DFT results

At the ωB97M-V/SMD//B3LYP-D4 level, Ge–Ge bond scission by HF$_2$⁻ in water for the germanium model cluster Ge(OH)F$_2$–GeH$_3$ (3 additional explicit H₂O, etchant at 1 mol L⁻¹, associative reaction path) (remark: this method missed its lab check) shows an electronic energy of the fourth TS, with 2 H atoms transferred, relative to separated reactants of 60.9 kJ mol⁻¹ and an electronic energy of the post-reaction complex with respect to the separated reactants of -67.6 kJ mol⁻¹.